Computed values

B2GP-PLYP-D3(BJ)//ωB97X-D3(BJ) run on the gas-phase dissociative ionization e⁻ + SnMe3 → SnMe2 + CH3⁺ + 2 e⁻ (remark: not checked against measurements) finished: minimum energy thermochemically required for the reaction at 0 K = 11.35 eV
ωB97M-V//ωB97X-D3(BJ) run on the gas-phase dissociative ionization e⁻ + ZrF4(PMe3) → ZrF3(PMe3) + F⁺ + 2 e⁻ (remark: not checked against measurements) finished: minimum energy thermochemically required for the reaction at 0 K = 24.12 eV
r2SCAN-D4//ωB97X-D3(BJ) run on reaction WO2Cl(g) + e⁻ → WOCl⁺(g) + O⁻(g) + e⁻ (remark: not checked against measurements) finished: minimum energy thermochemically required for the reaction at 0 K = 14.31 eV
CCSD(T)//ωB97X-D3(BJ) run on gas-phase EI fragmentation B(SiH3) + e⁻ → [SiH3]⁺ + B + 2e⁻ (remark: not checked against measurements; a structure keeps a stray imaginary mode) finished: minimum energy thermochemically required for the reaction at 0 K = 10.62 eV
CCSD(T)//ωB97X-D3(BJ) run on e + PtI2 → I + PtI+ + 2e (dissociative ionization, gas phase) (remark: not checked against measurements; includes a large, rough spin-orbit shift) finished: minimum energy thermochemically required for the reaction at 0 K = 11.33 eV
PBE0-D3(BJ)//ωB97X-D3(BJ) run on dissociative electron capture by gaseous SiClBrI2 to give SiClI2⁻ and atomic bromine (remark: not checked against measurements) finished: minimum energy thermochemically required for the reaction at 0 K = 0.56 eV
PBE0-D3(BJ)//ωB97X-D3(BJ) run on dissociative attachment (e + CaH → Ca + H⁻, gas phase) (remark: not checked against measurements) finished: minimum energy thermochemically required for the reaction at 0 K = 1.20 eV
CCSD(T)//ωB97X-D3(BJ) run on gas-phase reaction e + TaH2Cl → TaH2 + Cl⁺ + 2e (remark: not checked against measurements; a ground state's spin is unsure) finished: minimum energy thermochemically required for the reaction at 0 K = 18.15 eV
B2GP-PLYP-D3(BJ)//ωB97X-D3(BJ) run on the gas-phase dissociative electron attachment e⁻ + RuF2Cl2 → RuFCl2 + F⁻ (remark: not checked against measurements; a ground state's spin is unsure; an electronic state is unsure) finished: minimum energy thermochemically required for the reaction at 0 K = -0.16 eV
ωB97M-V//ωB97X-D3(BJ) run on gas-phase dissociative electron attachment e⁻ + MgH(NMe2) → Mg(NMe2)⁻ + H (remark: not checked against measurements) finished: minimum energy thermochemically required for the reaction at 0 K = 1.85 eV
PBE0-D3(BJ)//ωB97X-D3(BJ) run on the gas-phase ion-pair formation e⁻ + MnI(CO)3 → MnI(CO)2⁻ + CO⁺ + e⁻ (remark: not checked against measurements; the double hybrid and the other functionals disagree; a ground state's spin is unsure) finished: minimum energy thermochemically required for the reaction at 0 K = 12.82 eV
r2SCAN-D4//ωB97X-D3(BJ) run on the gas-phase dissociative ionization e⁻ + Zr(MeCp)2Me(OMe) → Zr(MeCp)Me(OMe) + MeCp⁺ + 2 e⁻ (remark: not checked against measurements; a ground state's spin is unsure) finished: minimum energy thermochemically required for the reaction at 0 K = 11.53 eV